Simulation summary

formula, symmetry, method, result
AlCuMg2, No. 99, r2SCAN, orbital-resolved DOS at EF for Cu 3d (eV⁻¹ per Cu atom) 0.063; orbital-resolved DOS at EF for Al 3p (eV⁻¹ per Al atom) 0.30
Ag4SO4, No. 121, r2SCAN, orbital-resolved DOS at EF for Ag 4d (eV⁻¹ per Ag atom) 0.008; orbital-resolved DOS at EF for S 3p (eV⁻¹ per S atom) 0.001; orbital-resolved DOS at EF for O 2p (eV⁻¹ per O atom) 0.004
PaCeBa2P4, No. 10, r²SCAN+rVV10, orbital-resolved DOS at EF for Ba 5d (eV⁻¹ per Ba atom) 0.20; orbital-resolved DOS at EF for Ce 5d (eV⁻¹ per Ce atom) 0.13; orbital-resolved DOS at EF for Ce 4f (eV⁻¹ per Ce atom) 3.05; orbital-resolved DOS at EF for Pa 6d (eV⁻¹ per Pa atom) 0.15; orbital-resolved DOS at EF for Pa 5f (eV⁻¹ per Pa atom) 0.16; orbital-resolved DOS at EF for P 3p (eV⁻¹ per P atom) 0.013
Nb3S, No. 121, r2SCAN, orbital-resolved DOS at EF for Nb 4d (eV⁻¹ per Nb atom) 0.59; orbital-resolved DOS at EF for S 3p (eV⁻¹ per S atom) 0.047
Ga3Ru4Nb, No. 47, r2SCAN, orbital-resolved DOS at EF for Nb 4d (eV⁻¹ per Nb atom) 0.28; orbital-resolved DOS at EF for Ru 4d (eV⁻¹ per Ru atom) 0.64; orbital-resolved DOS at EF for Ga 4s (eV⁻¹ per Ga atom) 0.016; orbital-resolved DOS at EF for Ga 4p (eV⁻¹ per Ga atom) 0.16
AuCa3Si3, No. 12, r2SCAN, orbital-resolved DOS at EF for Ca 3d (eV⁻¹ per Ca atom) 0.19; orbital-resolved DOS at EF for Au 5d (eV⁻¹ per Au atom) 0.071; orbital-resolved DOS at EF for Si 3p (eV⁻¹ per Si atom) 0.24
In5Co2Ti2Zr2, No. 10, r2SCAN, orbital-resolved DOS at EF for Zr 4d (eV⁻¹ per Zr atom) 0.45; orbital-resolved DOS at EF for Ti 3d (eV⁻¹ per Ti atom) 0.67; orbital-resolved DOS at EF for Co 3d (eV⁻¹ per Co atom) 0.28; orbital-resolved DOS at EF for In 5s (eV⁻¹ per In atom) 0.017; orbital-resolved DOS at EF for In 5p (eV⁻¹ per In atom) 0.16
Co4VTi5, No. 123, r2SCAN, orbital-resolved DOS at EF for Ti 3d (eV⁻¹ per Ti atom) 0.76; orbital-resolved DOS at EF for V 3d (eV⁻¹ per V atom) 1.28; orbital-resolved DOS at EF for Co 3d (eV⁻¹ per Co atom) 0.20